Calculated properties

At the RPBE//r2SCAN+rVV10 level, the reaction HfBr2* + F* + SiBr4(g) → HfBr3* + SiFBr3(g) at a top Hf atom (originally bonded to 6 F) on HfF4(100) (1.52 nm² cell) (remark: not checked against measurements; a state may be metastable) shows a ligand-uptake reaction energy of 0.47 eV.
According to r2SCAN+rVV10, atomic F adsorbed on fluorinated wurtzite ZnO(0001), with 5.6 bridging F per nm² (coverage 0.92 per nm²) (remark: the program warned about an electronic state; a self-trapped state could be lower; the gap nearly closes, so it's sensitive to the cell and method; the slab has an unscreened polarization field) has an E$_{c}$^nl contribution to E$_{ads}$ of -0.08 eV, an adsorption ΔZPE of 0.05 eV and a harmonic wavenumber of the highest-frequency adsorbate mode of 335 cm-1.